Calculated properties

We ran ωB97M-V/SMD//B3LYP-D4 on the second saddle point along the reaction coordinate for Hf–O cleavage by HF2⁻ in water (HfO2 modeled as a Hf(OH)3-OHf(OH)3 cluster) (6 further explicit waters, etchant at 1 mol/L, a path on which the metal first binds the new group; at this point: Hf-F forms) and found that its Hf-O Wiberg bond order (bond to the leaving group) is 0.52, its intrinsic atomic orbital (IAO) charge on the Hf center is 1.77 e, its q_IAO(leaving O) is -0.81 e and its Wiberg bond index of the forming Hf–F bond is 0.10.
When the first intermediate of Hf-O bond rupture in HfF3-OHf(OH)3 (cluster representation of HfO2) by H2O2 with an intact O-O bond, in water (3 further explicit waters, etchant at 1 mol/L, a path on which the metal first binds the new group; at this point: with the bond whole and a new group other than water on the metal) is calculated with ωB97M-V/SMD//B3LYP-D4, the Hf-O Wiberg bond order (bond to the leaving group) is 0.49, the intrinsic atomic orbital (IAO) charge on the Hf center is 1.86 e and the q_IAO(leaving O) is -0.82 e.